First-principles data

DFT-PBEsol run on Ca2AuN in P21/m, neutral Ca vacancy (15-fold site), 32-atom cell, from the pure elements (remark: doubtful) finished: E_form = 4.31 eV
DFT-PBE run on orthorhombic ordered K1.5Rb0.5NiO2 in Amm2, no. 38 finished: average distance between K and its 5 nearest neighbours = 2.875 Å